DFT results

At the DFT (r2SCAN) level, CrRhPt2 (P4/mmm) shows a ρ of 15.79 g cm⁻³, a cohesive energy Ec of 5.36 eV per atom and a total density of states (TDOS) at EF of 1.14 per eV per atom.
According to r2SCAN+rVV10, SnGeSiS6 (No. 14) has a net magnetization of 0.00 Bohr magnetons per atom.
At the r2SCAN+rVV10 level, AgInPo2 (No. 122) shows a calculated electronic band gap of 0.00 eV.
At the DFT (r2SCAN) level, Ra2Sn (No. 62) shows a ΔHf of -0.63 eV per atom.
At the DFT (r2SCAN) level, In2Sn3Si2 (No. 36) shows a volume of 27.3 A^3/atom.
At the DFT (r2SCAN) level, BaMgTe3 (P21/c) shows a calculated electronic band gap of 1.98 eV.
At the DFT (r2SCAN) level, Nb7WMn4Ge2 (No. 25) shows a shear modulus G of 109 GPa and a Young's modulus of 267 GPa.
At the r2SCAN+U+rVV10 level, AuCr2SbO4 (No. 143) shows a ρ of 7.49 g cm⁻³, a ΔE vs. competing phases of 50 meV/atom and a total density of states (TDOS) at EF of 0.06 per eV per atom.
According to DFT (r2SCAN), the (110) LuRu surface (No. 221) has a work function of 3.96 eV.
At the DFT (r2SCAN) level, Cu3ZrO4 (No. 1) shows a net magnetization of 0.00 Bohr magnetons per atom.
According to DFT (r2SCAN), K2Zn3Po4 (No. 115) (spin-paired calculation) has a ΔHf of -0.56 eV per atom.
According to DFT (r2SCAN), GaAlAsP (R3m) has a ΔHf of -0.57 eV per atom.